Calculations on the reaction Al(Me-amd)(CH3)* → Al(CH3)* + Me-amd* on Al-terminated θ-CuAl2(001) (Me-amd: N,N'-dimethylacetamidinate) with harmonic transition-state theory on RPBE//rev-vdW-DF2 yield a log10 k_fwd (s⁻¹) at 200 °C of 10.6, a log10 k_fwd (s⁻¹) at 300 °C of 11.2, a log10 k_fwd (s⁻¹) at 400 °C of 11.6 and a log10 of the backward rate constant in site⁻¹ s⁻¹ at 300 °C and unit coverages of 7.5.
Calculations on the reaction Si-H + H2O → Si-OH + H2 of one molecule with one Si-H bond in a-Si:H with 10 at.% H (H12Si108 model) (at one 1.5 Å bond picked as typical, with the attacked Si bonded to 2 H and 2 Si, and the leaving H to 1 Si) with r2SCAN+rVV10 (remark: not checked against measurements; a learned potential made the glass; some cells of the glass have a lower form) yield an encounter complex energy relative to the infinitely separated molecule and glass of -0.01 eV.
Calculations on gas-phase dissociative attachment (e + PtO(OH)2 → OH⁻ + PtO(OH)) with ωB97M-V//ωB97X-D3(BJ) (remark: not checked against measurements) yield an Eth (thermochemical, 0 K) of 0.48 eV.
With optB88-vdW//r2SCAN+rVV10, we obtain for RuO4 adsorbed on OH-terminated wurtzite ZnO(0001) with a bridging hydroxyl density of 5.6 nm⁻² (1.08 nm² supercell) (remark: not checked against measurements; includes a rearrangement of the surface; the polar slab has an unscreened field) a ΔE_ads for the molecularly adsorbed state (negative = stable) of -1.06 eV.
With r2SCAN + dilute-defect thermodynamics with r2SCAN vibrations, we obtain for the aluminum self-interstitial (Al_i) in Ru-Al compound RuAl (Pm-3m, #221) ((Al-Al)_Al dumbbell interstitial, ~⟨110⟩ orientation) (remark: not checked against measurements; uses lower magnetic states in which it wasn't relaxed) a log₁₀ of the thermal-equilibrium defect concentration per lattice site at 400 °C at exact stoichiometry of -38.4, a log10 of the equilibrium defect site fraction (per lattice site) at 400 °C, 0.2 at.% Al excess of -36.4 and a log10 of the equilibrium defect site fraction (per lattice site) at 400 °C, 0.2 at.% Ru excess of -40.4.
Calculations on the gas-phase ion-pair formation e⁻ + iPr-amd → CH3CHNC(CH3)NCH(CH3)2⁺ + CH3⁻ + e⁻ (parent molecule: the neutral radical of the N,N'-diisopropylacetamidinato ligand) with PBE0-D3(BJ)//ωB97X-D3(BJ) (remark: not checked against measurements) yield an Eth (thermochemical, 0 K) of 9.03 eV.
With a collision-limit estimate on CCSD(T)//PBE0-D3(BJ) with Lindemann falloff, we obtain for the gas-phase reaction AlH2(hfac) → AlH(hfac) + H (hfac: hexafluoroacetylacetonate) (remark: not checked against measurements) a common logarithm of an upper bound to k in s⁻¹ at 300 °C, N2 bath gas at 100 Pa of -8.0.
Calculations on a freestanding 1.17-nm-thick (10-10)-oriented thin film of Ru (P63/mmc, #194) (atomic layers: 10, termination: Ru on both faces, cut 0.78 Å above the adjacent layer, top-face adsorbate: ordered N, 8.7 at./nm², temperature: 300 K, transport direction: [1-210]) with PBEsol on rescaled r2SCAN geometries (remark: not checked against measurements; functionals differ widely on its moments) yield a Sharvin conductance per width GSh/W at a Fermi-level offset of -0.2 eV of 16.1 G₀/nm, a Sharvin conductance per width GSh/W at a Fermi-level offset of -0.1 eV of 17.3 G₀/nm, a Sharvin conductance per width GSh/W at a Fermi-level offset of +0.1 eV of 17.8 G₀/nm and a Sharvin conductance per width GSh/W at a Fermi-level offset of +0.2 eV of 19.3 G₀/nm.
With DFT (r2SCAN), we obtain for Rh self-diffusion along the Σ3 (112)[1-10] symmetric tilt grain boundary in fcc Rh (remark: this method missed its lab check) a sum of migration energy along [1-10] and any defect formation energy of 2.46 eV, a sum of migration energy along [11-1] and any defect formation energy of 2.25 eV and a change in diffusion activation energy from bulk to boundary (direction of lowest activation energy) of -1.45 eV.
Calculations on one Bi atom on freestanding single-layer h-BN with an isolated N monovacancy with RPBE on r2SCAN+rVV10 geometries (remark: not checked against measurements) yield a through-layer migration barrier for an atom landing on the upper face, relative to its landing site of 7.83 eV and a through-sheet diffusion barrier from below, starting at the landing site of 7.82 eV.
Calculations on one molecule of H2 on a freestanding graphene monolayer missing one six-membered ring, with one hydrogen atom on each of the 6 pore-edge atoms with r2SCAN+rVV10 (remark: r2SCAN+rVV10 missed its lab check on the few such cases measured) yield a permeation transition-state energy relative to the gas phase of 0.56 eV, a ΔE_ads in the physisorption well (negative when bound) of -0.074 eV and a translocation barrier measured from the physisorption minimum of 0.64 eV.
With r2SCAN+rVV10, we obtain for a shorted capacitor of polar (Pca21) Hf0.5Zr0.5O2 (001) between W(110) electrodes (8 cation planes thick, ordered alloy, bcc W strained to fit the film, abrupt single-domain model, polarization counted from cubic fluorite, with 1 O added for each outermost cation at its top interface, polarized toward the top interface, planes counted from the interface that the polarization points away from) (remark: not checked against measurements) a layer-resolved out-of-plane cation–anion polar shift (cation layer 2) of 0.27 Å, a layer-resolved out-of-plane cation–anion polar shift (cation layer 3) of 0.28 Å, a layer-resolved out-of-plane cation–anion polar shift (cation layer 4) of 0.28 Å, a layer-resolved out-of-plane cation–anion polar shift (cation layer 5) of 0.28 Å, a layer-resolved out-of-plane cation–anion polar shift (cation layer 6) of 0.28 Å and a layer-resolved out-of-plane cation–anion polar shift (cation layer 7) of 0.28 Å.